According to r²SCAN, an extra Ag atom in amorphous Ir45Ta55 (relaxed from the largest voids, mean over sites) (remark: not checked against measurements; a learned potential made the glass; other atoms move most in some hops) has a solution energy at the saddle point of the lowest-barrier hop, relative to bulk Ag of 3.55 eV.
According to RPBE on r2SCAN geometries, an Nb atom dissolved interstitially in amorphous Ni₅₀Ta₅₀ (relaxed from the largest voids, mean over sites) (remark: not checked against measurements; a learned potential made the glass; other atoms move most in some hops) has a solution energy at the saddle point of the lowest-barrier hop, relative to bulk Nb of 2.21 eV.
According to RPBE on r2SCAN geometries, an Ag atom dissolved interstitially in amorphous Ni₆₀Nb₄₀ (relaxed from the largest voids, mean over sites) (remark: not checked against measurements; a learned potential made the glass; other atoms move most in some hops) has a solution energy at the saddle point of the lowest-barrier hop, relative to bulk Ag of 2.99 eV.
At the PBEsol on r2SCAN geometries level, an Hf atom dissolved interstitially in amorphous W₂N (relaxed from the largest voids, mean over sites) (remark: the same calculation in r2SCAN missed its lab check; a learned potential made the glass; an estimate, as the glass settled further at some sites; single hops understate the barrier to diffusion) shows a solution energy at the saddle point of the lowest-barrier hop, relative to bulk Hf of 0.79 eV.